We ran r2SCAN on Mo [Im-3m, No. 229] (sheared along [-1-11] on the (112) plane with hydrostatic pressure held at 8 GPa, remaining stresses relaxed, stress and strain referenced to the hydrostatically compressed crystal) and found that its strain enthalpy at 19.2% shear strain is 218.4 meV per atom and its strain enthalpy at 21% shear strain is 248.3 meV per atom.
When Al [Fm-3m] (under a constant hydrostatic tension of 2 GPa, in shear on (111) along [11-2], other stresses relaxed, stress and strain counted from the hydrostatic state) is calculated with r2SCAN (remark: past the first instability in r2SCAN), the strain enthalpy at 17.5% shear strain is 42.9 meV per atom, the strain enthalpy at 19.2% shear strain is 49.3 meV per atom, the strain enthalpy at 21% shear strain is 56.1 meV per atom and the strain enthalpy at 24.5% shear strain is 68.6 meV per atom.
When Ru [P63/mmc, No. 194] (relaxed [2-1-10] tensile loading at a fixed hydrostatic pressure of −2 GPa, stress and strain measured from equilibrium at that pressure) is calculated with r2SCAN, the enthalpy per atom at 1% tensile strain relative to zero strain is 2.0 meV per atom, the enthalpy per atom at 2.5% tensile strain relative to zero strain is 12.0 meV per atom, the enthalpy per atom at 5% tensile strain relative to zero strain is 44.7 meV per atom, the enthalpy per atom at 7.5% tensile strain relative to zero strain is 92.1 meV per atom, the enthalpy per atom at 10% tensile strain relative to zero strain is 148.6 meV per atom and the enthalpy per atom at 12.5% tensile strain relative to zero strain is 208.5 meV per atom.
When GaN [P63mc, No. 186] (wurtzite, [0001] tension at a fixed hydrostatic pressure of 4 GPa, other stress components relaxed, stress and strain relative to the hydrostatic state) is calculated with r2SCAN, the enthalpy per atom at 15% tensile strain relative to zero strain is 247.9 meV per atom, the enthalpy per atom at 16.2% tensile strain relative to zero strain is 280.9 meV per atom and the enthalpy per atom at 17.5% tensile strain relative to zero strain is 312.8 meV per atom.
When Rh [Fm-3m, No. 225] (constant hydrostatic P = 8 GPa, tension ∥ [100], other σij relaxed, σ and ε referenced to the state under P alone) is calculated with r2SCAN (remark: run without spin, though a magnetic state lies lower at the highest stress; past the first instability in r2SCAN), the enthalpy per atom at 27.5% tensile strain relative to zero strain is 631.2 meV per atom, the enthalpy per atom at 30% tensile strain relative to zero strain is 708.9 meV per atom, the enthalpy per atom at 32.5% tensile strain relative to zero strain is 786.5 meV per atom, the enthalpy per atom at 35% tensile strain relative to zero strain is 863.7 meV per atom, the enthalpy per atom at 37.5% tensile strain relative to zero strain is 939.8 meV per atom and the enthalpy per atom at 40% tensile strain relative to zero strain is 1014.3 meV per atom.
When TiN [Fm-3m, No. 225] (constant hydrostatic P = 8 GPa, tension ∥ [100], other σij relaxed, σ and ε referenced to the state under P alone) is calculated with r2SCAN, the enthalpy per atom at 1% tensile strain relative to zero strain is 1.9 meV per atom, the enthalpy per atom at 2.5% tensile strain relative to zero strain is 10.9 meV per atom, the enthalpy per atom at 5% tensile strain relative to zero strain is 39.0 meV per atom and the enthalpy per atom at 7.5% tensile strain relative to zero strain is 79.6 meV per atom.
When Ta [Im-3m, No. 229] (constant hydrostatic P = 4 GPa, tension ∥ [100], other σij relaxed, σ and ε referenced to the state under P alone) is calculated with r2SCAN, the enthalpy per atom at 1% tensile strain relative to zero strain is 0.8 meV per atom, the enthalpy per atom at 2.5% tensile strain relative to zero strain is 5.0 meV per atom, the enthalpy per atom at 5% tensile strain relative to zero strain is 19.8 meV per atom, the enthalpy per atom at 7.5% tensile strain relative to zero strain is 42.4 meV per atom, the enthalpy per atom at 10% tensile strain relative to zero strain is 70.5 meV per atom and the enthalpy per atom at 12.5% tensile strain relative to zero strain is 103.3 meV per atom.
When Ir [Fm-3m, No. 225] (relaxed [111] tensile loading at a fixed hydrostatic pressure of −2 GPa, stress and strain measured from equilibrium at that pressure) is calculated with r2SCAN (remark: past the first instability in r2SCAN), the enthalpy per atom at 22.5% tensile strain relative to zero strain is 723.7 meV per atom.
When RuAl [Pm-3m, No. 221] (sheared along [001] on the (110) plane with hydrostatic pressure held at 4 GPa, remaining stresses relaxed, stress and strain referenced to the hydrostatically compressed crystal) is calculated with r2SCAN (remark: run without spin, though a magnetic state lies lower at the highest stress; past the first instability in r2SCAN), the strain enthalpy at 21% shear strain is 208.5 meV per atom, the strain enthalpy at 24.5% shear strain is 264.4 meV per atom, the strain enthalpy at 28% shear strain is 319.1 meV per atom and the strain enthalpy at 31.5% shear strain is 372.6 meV per atom.
When Ge [Fd-3m, No. 227] (relaxed [111] tensile loading at a fixed hydrostatic pressure of −2 GPa, stress and strain measured from equilibrium at that pressure) is calculated with r2SCAN, the enthalpy per atom at 1% tensile strain relative to zero strain is 1.1 meV per atom, the enthalpy per atom at 2.5% tensile strain relative to zero strain is 6.4 meV per atom, the enthalpy per atom at 5% tensile strain relative to zero strain is 24.1 meV per atom, the enthalpy per atom at 7.5% tensile strain relative to zero strain is 51.3 meV per atom, the enthalpy per atom at 10% tensile strain relative to zero strain is 85.9 meV per atom and the enthalpy per atom at 12.5% tensile strain relative to zero strain is 126.1 meV per atom.
We ran r2SCAN on Cu [Fm-3m, No. 225] (sheared along [11-2] on (111) with all other stress components relaxed to a constant 2 GPa hydrostatic tension, stress and strain in excess of their hydrostatic values) and found that its strain enthalpy at 13.1% shear strain is 14.9 meV per atom, its strain enthalpy at 14% shear strain is 16.4 meV per atom, its strain enthalpy at 15.8% shear strain is 19.3 meV per atom and its strain enthalpy at 17.5% shear strain is 21.9 meV per atom.
When WSi2 [I4/mmm, No. 139] (C11b-type, pure shear on (110) along [1-11] (other stresses relaxed) with a constant 2 GPa hydrostatic tensile preload, stress and strain zeroed at the preload) is calculated with r2SCAN, the strain enthalpy at 21% shear strain is 312.2 meV per atom, the strain enthalpy at 24.5% shear strain is 398.3 meV per atom and the strain enthalpy at 28% shear strain is 483.3 meV per atom.